rev-vdW-DF2 predicts that the band of the bend of SH bonded to Hf (mixed with the torsion of OH bonded to Si; one mode per cell) at the reacting site after the step O-HfBr3* + H2S → O-HfBr2(SH)* + HBr (earlier: HfBr4 binds at O-H and loses Br as HBr) on Q³ α-cristobalite SiO₂(101) surface (4.9 SiOH nm⁻²) (1.6 nm² supercell) (remark: such values missed their lab check in r2SCAN+rVV10; the product may have lower forms) has a harmonic wavenumber of 598 cm-1.